HSE03 run on Mo5NbTi2 [I4/mmm], neutral molybdenum-on-niobium antisite (MoNb), 32-atom cell finished: average DOS within approximately ±0.4 eV of the Fermi level = 0.892 states/eV per atom
r²SCAN+SOC run on AuTi3H3 [Pm-3n], antimony-on-gold substitution (SbAu), 1 in 4 finished: average DOS within approximately ±0.4 eV of the Fermi level = 0.498 states/eV per atom
LDA run on Au2Cu2SnSb [I4mm], neutral Sn-on-Sb antisite, 30-atom cell finished: average DOS within approximately ±0.4 eV of the Fermi level = 0.329 states/eV per atom
HSE06 run on ScZrPd6 [P4/mmm] (remark: doubtful) finished: average DOS within approximately ±0.4 eV of the Fermi level = 0.131 states/eV per atom
HSE06 run on NbHf4N5 [I4/m], neutral hafnium vacancy defect (VHf), 30-atom cell finished: average DOS within approximately ±0.4 eV of the Fermi level = 0.213 states/eV per atom
OFR2 run on Au12AgZn3 [P4/mmm], neutral Au vacancy (site 3 of 5), 32-atom cell finished: average DOS within approximately ±0.4 eV of the Fermi level = 0.294 states/eV per atom
HSE06 run on Al7Ag2Ca3 [R-3m] finished: average DOS within approximately ±0.4 eV of the Fermi level = 0.325 states/eV per atom
GAM run on Cu2MgCa2 [P-3m1], cadmium-on-magnesium substitution (CdMg), 1 in 6 (remark: doubtful: it relaxed to a cell whose proportions differ from the given one's by over 8%) finished: average DOS within approximately ±0.4 eV of the Fermi level = 0.692 states/eV per atom
vdW-DF3-opt1 run on Sr3Ni [P6322] (remark: doubtful: the average over energy may be far from the value at the Fermi level itself, and can even change the other way) finished: average DOS within approximately ±0.4 eV of the Fermi level = 0.646 states/eV per atom
HSE06 run on hP12-tungsten diboride finished: average DOS within approximately ±0.4 eV of the Fermi level = 0.214 states/eV per atom
r²SCAN+SOC run on Sn2Zn3CuPt [P63/mmc], bismuth-on-tin substitution (BiSn), 1 in 12 finished: average DOS within approximately ±0.4 eV of the Fermi level = 0.252 states/eV per atom
r²SCAN+SOC run on Sc5InAl2 [I4/mcm], Lu substituting for Sc (6-fold site), 1 in 20 finished: average DOS within approximately ±0.4 eV of the Fermi level = 0.925 states/eV per atom
PBEsol run on RhTi5 [P4/mmm], vanadium-on-titanium substitution (next to 1 Rh and 12 Ti), 1 in 20 finished: average DOS within approximately ±0.4 eV of the Fermi level = 1.280 states/eV per atom
LDA run on AlAgAu14 [P4/mmm] finished: average DOS within approximately ±0.4 eV of the Fermi level = 0.306 states/eV per atom
PBEsol run on TiZrHf4N6 [P3], neutral nitrogen self-interstitial (N_i), 36-atom cell finished: average DOS within approximately ±0.4 eV of the Fermi level = 0.259 states/eV per atom
HSE06 run on CrNbN [P4/nmm], copper-on-chromium substitution (CuCr), 1 in 8 finished: average DOS within approximately ±0.4 eV of the Fermi level = 0.269 states/eV per atom